DFT results

B1 PbSe, Au replacing Pb / DD-RSH-CAM (remark: this method missed its lab check) / maximum stable charge state, q_max 0.00 e / minimum stable charge state -1 e
bare (10-10) β-Si3N4, surface N atom (bonded to 2 Si, and to Hf of the adsorbate; level with the adsorbate-free surface's top heavy atom) beside reacted Hf(NMe2)4 (split into C6H17HfN3 (on N and Si), H (on N) and C2H6N (on Si)), surface coverage 0.76 nm⁻² / r2SCAN on r2SCAN+rVV10 geometries (remark: other products may be lower) / Bader effective charge of nitrogen in the ground state -2.09 e / N Bader charge (core-hole state, incl. hole charge) -1.61 e
α-cristobalite SiO2 (101) with a trimethylsiloxy grafting density of 2.4 nm⁻² and a surface OH density of 2.4 nm⁻², Ta atom (bonded to 5 F, and to O of the surface) of intact adsorbed TaF5, surface coverage 0.61 nm⁻² / r2SCAN+rVV10 (remark: one of several forms of this termination) / d_min(Ta–F) 1.85 Å / d_max(Ta–F) 1.90 Å / tantalum–oxygen bond distance to the surface 2.22 Å / height h above the top non-H atom of the adsorbate-free slab -1.4 Å
fluorinated m-HfO2(001) with 7.6 bridging F/nm², surface Hf atom (bonded to 4 O and 2 F, and to Cl of the adsorbate; 0.9 Å below the adsorbate-free surface's top heavy atom) beside reacted SiCl4 (split into Cl3Si (on Hf and O) and Cl (on Hf)), surface coverage 0.95 nm⁻² / r2SCAN on r2SCAN+rVV10 geometries (remark: one of several forms of this termination; the surface is metastable, as it has a lower form; other products may be lower) / Bader effective charge of hafnium in the ground state 2.67 e / Hf Bader charge (core-hole state, incl. hole charge) 2.80 e